First-principles data

1. ordered In0.5Ga0.5Sb0.75P0.25 [R3m, No. 160]: DFT-PBE (remark: doubtful: the cell and its end members may not have kept one structure) ΔH_mix relative to InGaP2 (R3m) and InGaSb2 (R3m) 77.39 meV/atom
2. ordered In0.5Ga0.5Sb0.25P0.75 [R3m, No. 160]: DFT-PBE (remark: doubtful: the cell and its end members may not have kept one structure) ΔH_mix relative to InGaP2 (R3m) and InGaSb2 (R3m) 21.17 meV/atom